| Crystal | Space group | Case | Functional | Elastic strain energy [meV per atom] | Average in-plane normal stress (+ tensile, − compressive) [GPa] |
|---|---|---|---|---|---|
| Al2O3 | Pna2_1, orthorhombic | +2% biaxial strain in the (001) plane, other dimensions held | DFT (PBEsol) | 11.31 | 9.600 |